Task: estimate the DFT-r2SCAN result for Co4Pt (I4/m).
Answer: shortest Co–Co bond length 2.46 angstrom and minimum Co–Pt interatomic distance 2.57 angstrom